Computed values

LaB3O6 (C2/c), P substituting for O (site 1 of 3), 1 in 36 by vdW-DF2 -> total spin moment per cell 1 μB, maximum site-projected spin moment 0.779 μB
beta-beryllium oxide, phosphorus dopant on an oxygen site (P_O), site fraction 1/16 by AM05 -> total spin moment per cell 0.999 μB, maximum site-projected spin moment 0.334 μB
scheelite scandium vanadate, rhenium dopant on a vanadium site (Re_V), site fraction 1/8 by PBEsol (remark: doubtful: the moment doesn't fit the electron count, so bands are partly filled on this k-mesh) -> total spin moment per cell 0.782 μB, maximum site-projected spin moment 0.263 μB
yttrium indium oxide (YInO3) (P63cm), tantalum dopant on an yttrium site (Ta_Y) (site 2 of 2), site fraction 1/6 by PBEsol (remark: doubtful) -> total spin moment per cell 0.250 μB, maximum site-projected spin moment 0.015 μB
PtAgO2 (C2/m), iridium dopant on a platinum site (Ir_Pt), site fraction 1/6 by N12 (remark: doubtful: the moment doesn't fit the electron count, so bands are partly filled on this k-mesh) -> total spin moment per cell 0.694 μB, maximum site-projected spin moment 0.296 μB
corundum-type indium oxide (R-3c), lithium dopant on an indium site (Li_In), doped with 3.57% lithium by PBEsol -> total spin moment per cell 2 μB, maximum site-projected spin moment 0.163 μB
bismuth selenide (Bi2Se3) (R-3c), neutral bismuth-on-selenium antisite defect (Bi_Se), simulation box of 30 atoms by LDA (remark: doubtful) -> total spin moment per cell 0.317 μB, maximum site-projected spin moment 0.134 μB
Tl5Te2Br (I4/mcm), neutral vacancy on the bromine sublattice (V_Br), simulation box of 32 atoms by HSE06 (remark: doubtful) -> total spin moment per cell 0.000 μB, maximum site-projected spin moment 0.000 μB